Calculated properties

## rhombohedral BiCuTe2 (space group R3m), temperature: 300, bands: hse06, doping: 20
Boltzmann transport in two models of scattering (r2SCAN's bands fitted to HSE06's, with spin-orbit coupling) results
two-signed thermopower at 300 K: 0.0 μV K⁻¹

## monoclinic HfTeSe (space group P2/m), temperature: 300, bands: hse06, doping: 20
Boltzmann transport in two models of scattering (r2SCAN's bands fitted to HSE06's, with spin-orbit coupling) results
two-signed thermopower at 300 K: 110 μV K⁻¹